Simulation summary

Q: What does r2SCAN meta-GGA give for Th₅Pb₄ (P6₃/mcm)?
A: The resistivity × MFP, worst axis is 45.7 ×10⁻¹⁶ Ω m².

Task: estimate the r2SCAN meta-GGA result for Zr₃Mn₂Ga (P4/mmm).
Answer: resistivity × MFP, worst axis 41.2 ×10⁻¹⁶ Ω m²

Q: What does r²SCAN+rVV10 give for CaLa4Bi5 (Immm)?
A: The resistivity × MFP, worst axis is 56.8 ×10⁻¹⁶ Ω m².

Q: What does r2SCAN meta-GGA give for La₃Co₂Sn₇ (Cmmm)?
A: The resistivity × MFP, worst axis is 54.9 ×10⁻¹⁶ Ω m² and the transport spin polarization is 23 %.

Q: What does r2SCAN meta-GGA give for ScV2Al4 (I4/mmm)?
A: The resistivity × MFP, worst axis is 49.8 ×10⁻¹⁶ Ω m².

Q: What does r2SCAN meta-GGA give for Sc₂CrGaC (P4/mmm)?
A: The resistivity × MFP, worst axis is 19.7 ×10⁻¹⁶ Ω m².

Q: What does r2SCAN meta-GGA give for Co₂Zn (I4/mmm)?
A: The resistivity × MFP, worst axis is 12.9 ×10⁻¹⁶ Ω m² and the transport spin polarization is 49 %.

Task: estimate the r2SCAN meta-GGA result for LiAu₂ (Cmcm).
Answer: resistivity × MFP, worst axis 19.9 ×10⁻¹⁶ Ω m²